Calculated properties

| compound | space group | system | functional | remark | result |
|---|---|---|---|---|---|
| substitutional defect Br_Se in an unsupported 2H-WSe2 sheet one monolayer thick | - | - | r2SCAN+rVV10 | not checked against measurements | formation energy when neutral (from solid Br and solid Se) 1.84 eV |
| intermetallic CuAu3 | #221 | - | LAK | not checked against measurements | product ρλ of resistivity and mean free path (constant mean free path) 9.73 ×10⁻¹⁶ Ω m² |
| bare TiN(100) versus amorphous SiO2 with 4.1 OH per nm² | - | initial uptake of WCl5 with no inhibitor, P_prec = 10 Pa | transition-state theory on optB88-vdW//r2SCAN+rVV10 (no better than guessing on published processes) | r2SCAN+rVV10 missed its lab check on sticking probabilities; first steps on ideal surfaces, not a film's selectivity; one patch of a glass that a learned potential made; the slab has a lower form; this approach missed its lab check on selectivity; uptake on TiN(100) may be too high | log10 of the uptake rate on TiN(100) over that on SiO2 (250 °C) 0.1; log10 of the uptake rate on TiN(100) over that on SiO2 (400 °C) 0.7; log10 of the uptake rate on TiN(100) over that on SiO2 (550 °C) 1.2 |
| SiMe3(NMe2) adsorbed on a free monolayer of MoS2 | - | coverage 0.72 per nm², intact | ωB97M-V//r2SCAN+rVV10 | not checked against measurements | adsorption energy (negative if bound) -0.66 eV |
| ZnO(0001) (wurtzite, hydroxylated, 5.6 bridging OH/nm²) | - | C atom (in C2H3O2; bonded to 2 O and C) of reacted acetic acid (split into C2H3O2 (on Zn) and H (on O)), adsorbate coverage of 0.92 per nm² | r2SCAN on r2SCAN+rVV10 geometries | the slab has an unscreened polarization field; other products may be lower; less sure, as electrons probably drifted into a level that the hole pulls down | Bader charge of C (with the core hole, counting its charge) 0.45 e; adsorbate's gain of Bader electrons with the core hole (which overstates the charge transfer) 0.37 |
| gaseous SI2 | - | name: sulfur diiodide | B2GP-PLYP-D3(BJ)//ωB97X-D3(BJ) | not checked against measurements | vertical ionization energy 8.60 eV; vertical electron affinity 1.32 eV; adiabatic electron affinity 2.20 eV; anion vertical detachment energy 2.88 eV |
| Rh2Si | Pnma | (102) surface, outer planes as cut: Rh/Rh/Rh/Rh at depths of 0.0/0.2/0.3/0.5 Å, axes: 5.5 × 3.9 × 7.4 Å | r2SCAN+rVV10//rev-vdW-DF2 | not checked against measurements | surface energy (at mid-range chemical potentials) 3.0 J/m² |
| W cluster of 6 atoms on θ-TaN(0001) with the next N layer fully replaced by NH | - | no reaction with the surface | r2SCAN+rVV10 | this method missed its lab check; a larger cell may hold a lower, longer shape; rests on an intact structure that is metastable against reacting with the surface; the program warned about an electronic state; the slab's magnetism may be an artefact; an idealized termination | energy of the heaped or upright form less the flat-lying form -5.14 eV |
| reaction H2O2 + [Si(OH)3(BH3)]⁻ → H2O + [Si(OH)3(OBH3)]⁻ in aqueous solution | - | 1 mol dm⁻³ in pure water, undissociated forms, no explicit solvent | r2SCAN-D4/SMD//B3LYP-D4 | checked against only a few measurements | Gibbs energy of reaction at 25 °C -479.8 kJ/mol |
| iridium | #225 | C trapped at a vacancy | PBEsol on rescaled r2SCAN geometries | not checked against measurements | log10 of the vacancies per host atom needed to trap half of the C (100 °C) -16.2; log10 of the vacancies per host atom needed to trap half of the C (400 °C) -9.4; log10 of the vacancies per host atom needed to trap half of the C (800 °C) -6.2 |
| Rh | Fm-3m | Pb on Rh's site at the intrinsic stacking fault on (111) | RPBE on r2SCAN geometries | not checked against measurements | segregation energy (on the site nearest the fault plane, negative if bound) -0.086 eV |
| CsCl-type ruthenium monoaluminide | - | Rh substituting for Al | r2SCAN meta-GGA | not checked against measurements | relaxation volume 2.0 Å³; slope of the formation energy with tensile biaxial strain in the (001) plane -29 meV/%; slope of the formation energy with tensile strain under uniaxial stress along [100] -10 meV/% |
| interstitial O in a stack of amorphous HfO2 between TiN(001) electrodes | - | 1.7 Å from the electrode's outer plane at interface 1, 8.6×10¹³ per cm² | LAK | one site in one model; the defect moves or rebonds away from this site | number of Bader electrons that the electrode gains from the defect -0.97; Bader charge of the O atom -1.30 e |
| diamond cubic elemental silicon | #227 | substitutional Ge impurity paired with Cr in an interstitial position, charge +1, spin 5/2, about C2v symmetry, nucleus: Si with 3 Si at 2.33 to 2.41 Å, 1 Ge at 2.46 Å and 1 Cr at 2.49 Å, 2.49 Å from the atom with the most spin, mean of 2 alike | r2SCAN on HSE06 geometries | the isotropic part lacks core polarization | isotropic ²⁹Si hyperfine coupling a 6.54 MHz; axial ²⁹Si hyperfine coupling b (A∥ = a + 2b) 0.90 MHz |
| gaseous ReO3 | - | name: rhenium trioxide | ωB97X-D3(BJ) | - | Re-O distance (center to ligand) 1.695 Å; O-Re-O angle 116 degrees |
| a-InGaZnO (In:Ga:Zn = 1:1:4) | - | Zn atom (bonded to 4 O; 3.83 Å from the defect) at an O vacancy (charge 0; the missing O was bonded to 1 Ga and 3 Zn; nearest metals Zn at 1.5 Å, Ga at 1.6 Å, Zn at 2.2 Å, Zn at 2.6 Å and Zn at 2.8 Å) | LAK on r2SCAN geometries | such values missed their lab check; a learned potential made the glass; includes a lasting rearrangement of the glass | quadrupole coupling C_Q of ⁶⁷Zn 18.0 MHz |
| process CH3C(O)OOH + GeH(GeH3)2(SiH3) → CH3COOH + GeH(GeH3)(SiH3)(OGeH3) in the aqueous phase | - | 1 mol dm⁻³ in pure water, undissociated forms, no explicit solvent | r2SCAN-D4/SMD//B3LYP-D4 | checked against only a few measurements | Gibbs energy of reaction at 25 °C -319.9 kJ/mol |
| amorphous InGaZnO4 with a low mass density of 5.53 g cm⁻³ | - | O atom (bonded to 4 In at 2.11 to 2.56 Å), undefected host, quenched structure no. 5 | r2SCAN with semicore states | such values missed their lab check; a learned potential made the glass | quadrupole coupling C_Q of ¹⁷O 2.19 MHz |
| Al7BN8 | #8 | Hf substituting for Al, ordered-alloy cell, site 4b, N coordination number 4, mean interatomic distance to these N atoms 1.90 Å | HSE06 hybrid DFT | spin-orbit coupling matters here, and is left out; less sure for a partly filled d or f shell; a charge may not be stable; the carriers may be the host's own; the host's gap may be too narrow; this method missed its lab check | transition level above valence band (-1/-3) 5.00 eV; transition level below conduction band (-1/-3) 0.06 eV |
| vanadium metal | #229 | N trapped at a vacancy, equilibrated vacancies, P_NH3 = P_H2 = 1 bar, provided no compound phase forms | RPBE on rescaled r2SCAN geometries | not checked against measurements; run without spin, though r2SCAN would give the crystal moments; a site further from the vacancy may bind it more; beyond the dilute limit, so only a formal value | log10 of the solubility in N atoms per host atom (400 °C) -1.7; log10 of the solubility in N atoms per host atom (800 °C) -0.1 |
| quartz (silicon(IV) oxide) | #154 | Mg substituting for Si paired with F in an interstitial position, charge -2, spin 1/2, about C1 symmetry, nucleus: Si with 4 O at 1.64 to 1.69 Å and 1 F at 1.77 Å, 1.67 Å from the atom with the most spin | DD-PBE0 on HSE06 geometries | the isotropic part lacks core polarization | isotropic ²⁹Si hyperfine coupling a 38.1 MHz; axial ²⁹Si hyperfine coupling b (A∥ = a + 2b) -0.92 MHz |
| Σ19 (532)[-111] symmetric tilt grain boundary in rock-salt MgO | - | - | DFT (PBEsol) | from thin grains and few k-points, so it can be tenths of an eV off | highest occupied level relative to the bulk valence band maximum 0.34 eV; lowest empty level relative to the bulk conduction band minimum -1.17 eV |
| carbon | #227 | (110) biaxial tension, equal in-plane strains, zero out-of-plane normal stress | r2SCAN meta-GGA | - | strain normal to the plane (at 0.8% biaxial strain) -0.1 %; strain normal to the plane (at 2% biaxial strain) -0.2 %; strain normal to the plane (at 4% biaxial strain) -0.4 %; strain normal to the plane (at 6% biaxial strain) -0.5 %; strain normal to the plane (at 8% biaxial strain) -0.6 %; strain normal to the plane (at 10% biaxial strain) -0.7 % |
| gas-phase dissociative electron attachment e⁻ + CMe4 → tBu + CH3⁻ | - | parent molecule: neopentane | CCSD(T)//ωB97X-D3(BJ) | not checked against measurements | thermochemical threshold energy at 0 K 3.65 eV |